Computed values

Ca2MnTaO6 (P21/c) was studied in r²SCAN+U, where its magnitude of the Mn spin magnetic moment with spin-orbit coupling equals 3.31 μ_B.